First-principles data

When triclinic copper(II) tantalate (CuTa2O6) in P-1 is calculated with r2SCAN, the √⟨u_a²⟩ of O at 298 K is 0.094 Å, the b-axis RMS displacement of O at 298 K is 0.079 Å and the 298 K rms displacement ⟨u_c²⟩^(1/2) of oxygen atoms is 0.082 Å.

We ran r2SCAN on triclinic KC3O5N4H in P-1 and found that its √⟨u_a²⟩ of O at 298 K is 0.195 Å, its b-axis RMS displacement of O at 298 K is 0.176 Å, its 298 K rms displacement ⟨u_c²⟩^(1/2) of oxygen atoms is 0.213 Å, its √⟨u_a²⟩ of N at 298 K is 0.186 Å, its b-axis RMS displacement of N at 298 K is 0.162 Å and its 298 K rms displacement ⟨u_c²⟩^(1/2) of nitrogen atoms is 0.161 Å.